First-principles data

NiAsTe4 (P2/m, no. 10) by r2SCAN+rVV10 → ħω_p (intraband, unscreened) 3.32 eV, lowest unscreened intraband plasma energy over electric-field directions 3.19 eV, lowest plasmon energy 17.99 eV, solar-weighted absorptance of an optically thick sample 42 %, daylight transmission at 10 nm thickness 21 %, hyperbolic spectral bandwidth Δ(ħω) 0.00 eV
La2Pd3Ge (Fmmm, no. 69) by DFT-r2SCAN → ħω_p (intraband, unscreened) 2.71 eV, lowest unscreened intraband plasma energy over electric-field directions 2.08 eV, lowest plasmon energy 10.88 eV, LSPR quality factor −ε′/ε″ (λ = 633 nm) 0.12, solar-weighted absorptance of an optically thick sample 44 %, daylight transmission at 10 nm thickness 34 %
LaTa2N4 (Cmcm, no. 63) by DFT-r2SCAN → ħω_p (intraband, unscreened) 2.88 eV, lowest unscreened intraband plasma energy over electric-field directions 1.34 eV, lowest plasmon energy 14.65 eV, interband threshold energy Eib 0.45 eV, solar-weighted absorptance of an optically thick sample 64 %, daylight transmission at 10 nm thickness 51 %
Zr5Nb (Cmmm) by DFT-r2SCAN → ħω_p (intraband, unscreened) 4.61 eV, lowest unscreened intraband plasma energy over electric-field directions 4.03 eV, lowest plasmon energy 16.63 eV, LSPR quality factor −ε′/ε″ (λ = 633 nm) 0.24, solar-weighted absorptance of an optically thick sample 36 %, daylight transmission at 10 nm thickness 26 %
ScZr6Co2 (Immm) by DFT-r2SCAN → ħω_p (intraband, unscreened) 1.74 eV, lowest plasmon energy 16.12 eV, LSPR quality factor −ε′/ε″ (λ = 633 nm) 0.09, solar-weighted absorptance of an optically thick sample 39 %, daylight transmission at 10 nm thickness 20 %, hyperbolic spectral bandwidth Δ(ħω) 0.00 eV
Ca2Ru3Ir2B4 (Fmmm, no. 69) by DFT-r2SCAN → ħω_p (intraband, unscreened) 3.24 eV, lowest unscreened intraband plasma energy over electric-field directions 2.90 eV, lowest plasmon energy 15.62 eV, LSPR quality factor −ε′/ε″ (λ = 633 nm) 0.17, solar-weighted absorptance of an optically thick sample 46 %, daylight transmission at 10 nm thickness 43 %
Ba4Mg3Ga (P4/mmm, no. 123) by DFT-r2SCAN → ħω_p (intraband, unscreened) 3.27 eV, lowest unscreened intraband plasma energy over electric-field directions 2.63 eV, lowest plasmon energy 8.61 eV, LSPR quality factor −ε′/ε″ (λ = 633 nm) 0.24, solar-weighted absorptance of an optically thick sample 40 %, daylight transmission at 10 nm thickness 37 %
Ni2PtAl3 (P4/mmm, no. 123) by DFT-r2SCAN → ħω_p (intraband, unscreened) 6.72 eV, lowest unscreened intraband plasma energy over electric-field directions 6.22 eV, lowest plasmon energy 19.28 eV, LSPR quality factor −ε′/ε″ (λ = 633 nm) 0.02, solar-weighted absorptance of an optically thick sample 36 %, daylight transmission at 10 nm thickness 40 %
Ca2Pt2In3Sn (Cm, no. 8) by DFT-r2SCAN → ħω_p (intraband, unscreened) 4.59 eV, lowest unscreened intraband plasma energy over electric-field directions 4.14 eV, lowest plasmon energy 12.24 eV, LSPR quality factor −ε′/ε″ (λ = 633 nm) 0.07, solar-weighted absorptance of an optically thick sample 42 %, daylight transmission at 10 nm thickness 28 %
ordered La2Mg0.5Zn2.5 (P4/mmm, no. 123) by DFT-r2SCAN → ħω_p (intraband, unscreened) 3.61 eV, lowest unscreened intraband plasma energy over electric-field directions 2.85 eV, lowest plasmon energy 11.76 eV, LSPR quality factor −ε′/ε″ (λ = 633 nm) 0.59, solar-weighted absorptance of an optically thick sample 32 %, daylight transmission at 10 nm thickness 23 %
BaIr2Ga2B (P4/mmm, no. 123) by DFT-r2SCAN → ħω_p (intraband, unscreened) 3.66 eV, lowest unscreened intraband plasma energy over electric-field directions 3.51 eV, lowest plasmon energy 13.61 eV, solar-weighted absorptance of an optically thick sample 54 %, daylight transmission at 10 nm thickness 29 %, hyperbolic spectral bandwidth Δ(ħω) 0.00 eV
La2ScIr4Si3 (P-4m2) by DFT-r2SCAN → ħω_p (intraband, unscreened) 3.44 eV, lowest unscreened intraband plasma energy over electric-field directions 3.08 eV, lowest plasmon energy 15.99 eV, solar-weighted absorptance of an optically thick sample 52 %, daylight transmission at 10 nm thickness 30 %, hyperbolic spectral bandwidth Δ(ħω) 0.00 eV
CaScIr (P4/nmm, no. 129) by DFT-r2SCAN → ħω_p (intraband, unscreened) 2.54 eV, lowest unscreened intraband plasma energy over electric-field directions 2.41 eV, lowest plasmon energy 10.70 eV, LSPR quality factor −ε′/ε″ (λ = 633 nm) 0.60, solar-weighted absorptance of an optically thick sample 46 %, daylight transmission at 10 nm thickness 48 %
La2Pd3PtZn4 (P-4m2, no. 115) by DFT-r2SCAN → ħω_p (intraband, unscreened) 4.28 eV, lowest unscreened intraband plasma energy over electric-field directions 3.65 eV, lowest plasmon energy 10.89 eV, LSPR quality factor −ε′/ε″ (λ = 633 nm) 0.41, solar-weighted absorptance of an optically thick sample 35 %, daylight transmission at 10 nm thickness 31 %
La2Au2Ga3 (C2/m, no. 12) by DFT-r2SCAN → ħω_p (intraband, unscreened) 3.89 eV, lowest unscreened intraband plasma energy over electric-field directions 3.74 eV, lowest plasmon energy 12.62 eV, LSPR quality factor −ε′/ε″ (λ = 633 nm) 0.18, solar-weighted absorptance of an optically thick sample 39 %, daylight transmission at 10 nm thickness 23 %
AuZn5 (Cm, no. 8) by DFT-r2SCAN → ħω_p (intraband, unscreened) 7.67 eV, lowest unscreened intraband plasma energy over electric-field directions 7.34 eV, lowest plasmon energy 12.44 eV, LSPR quality factor −ε′/ε″ (λ = 633 nm) 0.40, solar-weighted absorptance of an optically thick sample 25 %, daylight transmission at 10 nm thickness 10 %
ordered Y3CTe1.5S0.5 (C2/m, no. 12) by DFT-r2SCAN → ħω_p (intraband, unscreened) 3.12 eV, lowest unscreened intraband plasma energy over electric-field directions 1.74 eV, lowest plasmon energy 1.16 eV, optical transparency window width ΔE above the plasmon 0.00 eV, solar-weighted absorptance of an optically thick sample 65 %, daylight transmission at 10 nm thickness 40 %
Ca2BiF2 (I4/mmm, no. 139) by DFT-r2SCAN → ħω_p (intraband, unscreened) 4.89 eV, lowest unscreened intraband plasma energy over electric-field directions 0.08 eV, lowest plasmon energy 2.64 eV, optical transparency window width ΔE above the plasmon 0.73 eV, LSPR quality factor −ε′/ε″ (λ = 633 nm) 4.1, solar-weighted absorptance of an optically thick sample 41 %
BaTiTe3 (P6_3/mmc, no. 194) by r2SCAN+rVV10 → ħω_p (intraband, unscreened) 2.00 eV, lowest unscreened intraband plasma energy over electric-field directions 1.62 eV, lowest plasmon energy 14.12 eV, solar-weighted absorptance of an optically thick sample 64 %, daylight transmission at 10 nm thickness 48 %, hyperbolic spectral bandwidth Δ(ħω) 0.00 eV
VPd4Pt4 (I4/mmm, no. 139) by DFT-r2SCAN → ħω_p (intraband, unscreened) 4.80 eV, lowest unscreened intraband plasma energy over electric-field directions 4.53 eV, LSPR quality factor −ε′/ε″ (λ = 633 nm) 0.79, solar-weighted absorptance of an optically thick sample 24 %, daylight transmission at 10 nm thickness 14 %, hyperbolic spectral bandwidth Δ(ħω) 0.00 eV
CuAuBi (P-3m1, no. 164) by r2SCAN+rVV10 → ħω_p (intraband, unscreened) 6.31 eV, lowest unscreened intraband plasma energy over electric-field directions 5.73 eV, lowest plasmon energy 10.50 eV, LSPR quality factor −ε′/ε″ (λ = 633 nm) 0.92, solar-weighted absorptance of an optically thick sample 27 %, daylight transmission at 10 nm thickness 21 %
Sc4AgAu2Ga (R-3m, no. 166) by DFT-r2SCAN → ħω_p (intraband, unscreened) 4.62 eV, lowest unscreened intraband plasma energy over electric-field directions 4.45 eV, lowest plasmon energy 12.30 eV, solar-weighted absorptance of an optically thick sample 47 %, daylight transmission at 10 nm thickness 39 %, hyperbolic spectral bandwidth Δ(ħω) 0.00 eV
CaAgZn (Pnma, no. 62) by DFT-r2SCAN → ħω_p (intraband, unscreened) 5.17 eV, lowest unscreened intraband plasma energy over electric-field directions 4.50 eV, lowest plasmon energy 9.07 eV, LSPR quality factor −ε′/ε″ (λ = 633 nm) 0.84, solar-weighted absorptance of an optically thick sample 27 %, daylight transmission at 10 nm thickness 31 %
HfPd3In2 (Cmmm) by DFT-r2SCAN → ħω_p (intraband, unscreened) 3.75 eV, lowest unscreened intraband plasma energy over electric-field directions 2.75 eV, lowest plasmon energy 12.37 eV, LSPR quality factor −ε′/ε″ (λ = 633 nm) 0.02, solar-weighted absorptance of an optically thick sample 43 %, daylight transmission at 10 nm thickness 27 %
BaMgPtGe2 (I-4m2, no. 119) by DFT-r2SCAN → ħω_p (intraband, unscreened) 4.13 eV, lowest unscreened intraband plasma energy over electric-field directions 3.83 eV, lowest plasmon energy 12.48 eV, solar-weighted absorptance of an optically thick sample 50 %, daylight transmission at 10 nm thickness 28 %, hyperbolic spectral bandwidth Δ(ħω) 0.00 eV
LaCoC2 (Amm2, no. 38) by DFT-r2SCAN → ħω_p (intraband, unscreened) 1.54 eV, lowest unscreened intraband plasma energy over electric-field directions 1.45 eV, lowest plasmon energy 13.45 eV, solar-weighted absorptance of an optically thick sample 55 %, daylight transmission at 10 nm thickness 30 %, hyperbolic spectral bandwidth Δ(ħω) 0.00 eV
TaRuS4 (Amm2) by r2SCAN+rVV10 → ħω_p (intraband, unscreened) 1.60 eV, lowest unscreened intraband plasma energy over electric-field directions 0.47 eV, lowest plasmon energy 0.56 eV, interband threshold energy Eib 1.00 eV, optical transparency window width ΔE above the plasmon 0.44 eV, solar-weighted absorptance of an optically thick sample 64 %
Sr2Cu4AlGe3 (P-4m2, no. 115) by DFT-r2SCAN → ħω_p (intraband, unscreened) 5.35 eV, lowest unscreened intraband plasma energy over electric-field directions 4.76 eV, lowest plasmon energy 13.77 eV, LSPR quality factor −ε′/ε″ (λ = 633 nm) 0.54, solar-weighted absorptance of an optically thick sample 38 %, daylight transmission at 10 nm thickness 39 %
Ti4CON2 (P2/m) by DFT-r2SCAN → ħω_p (intraband, unscreened) 5.23 eV, lowest unscreened intraband plasma energy over electric-field directions 4.03 eV, lowest plasmon energy 12.53 eV, LSPR quality factor −ε′/ε″ (λ = 633 nm) 0.87, solar-weighted absorptance of an optically thick sample 36 %, daylight transmission at 10 nm thickness 48 %
Ni4GeSi3 (P21/m) by DFT-r2SCAN → ħω_p (intraband, unscreened) 5.28 eV, lowest unscreened intraband plasma energy over electric-field directions 4.69 eV, lowest plasmon energy 20.50 eV, solar-weighted absorptance of an optically thick sample 46 %, daylight transmission at 10 nm thickness 21 %, hyperbolic spectral bandwidth Δ(ħω) 0.00 eV
YNiB4 (I4/mmm, no. 139) by DFT-r2SCAN → ħω_p (intraband, unscreened) 2.75 eV, lowest plasmon energy 19.44 eV, solar-weighted absorptance of an optically thick sample 49 %, daylight transmission at 10 nm thickness 31 %, hyperbolic spectral bandwidth Δ(ħω) 0.00 eV, mean imaginary part of the interband dielectric function from 800 to 2500 nm 29
CaAuZn2 (Cmcm) by DFT-r2SCAN → ħω_p (intraband, unscreened) 4.41 eV, lowest unscreened intraband plasma energy over electric-field directions 3.09 eV, lowest plasmon energy 11.11 eV, LSPR quality factor −ε′/ε″ (λ = 633 nm) 1.2, solar-weighted absorptance of an optically thick sample 24 %, daylight transmission at 10 nm thickness 31 %